Simulation summary

RPBE//rev-vdW-DF2 gives the reaction AlH3(N(CH3)3)* → AlH2(N(CH3)3)* + H* on Mo(110) precovered with 3.6 N(CH3)2 per nm² (1.12 nm² cell) (remark: the layer rearranges into a higher form than its reference, and a lower one may exist) a TS energy vs. gas-phase reactant of -0.46 eV and a transition-state energy relative to that on the clean surface, both referenced to the gas phase of 2.05 eV. RPBE//rev-vdW-DF2 predicts that the reaction chd* → cyclo[CH2CHCHCHCHCH]* + H* on Rh(111) precovered with 2.5 Me-amd per nm² (1.57 nm² cell, Me-amd: N,N'-dimethylacetamidinate, chd: 1,3-cyclohexadiene) (remark: any barrier to entering the layer is left out) has a TS energy vs. gas-phase reactant of 1.70 eV. optB88-vdW//rev-vdW-DF2 gives the reaction HCHO* → CH$_2$* + O* on Ru(0001) precovered with 0.6 p-cymene per nm² (1.59 nm² cell, cymene: p-cymene) (remark: the same calculation in rev-vdW-DF2 missed its lab check on clean surfaces' barriers; any barrier to entering the layer is left out) a TS energy vs. gas-phase reactant of -0.52 eV. RPBE//rev-vdW-DF2 gives the splitting of adsorbed Ir(acac)(CO)$_2$ into Ir(CH$_3$C(O)CC(CH$_3$)O)(CO)$_2$* and H* on Ir(111) with a preadsorbed C$_2$H$_5$ density of 5.0 per nm² (1.61 nm² cell, acac: acetylacetonate) (remark: the barrier may be too low, as DFT didn't follow the whole path; DFT didn't follow the whole path) a TS energy vs. gas-phase reactant of 3.60 eV.